DFT results

With r²SCAN, we obtain for the (0001) surface of Y2Co12P7 (P-6) (ending in YCo6P4 over YCo6P3) a workfunction of 4.5 eV.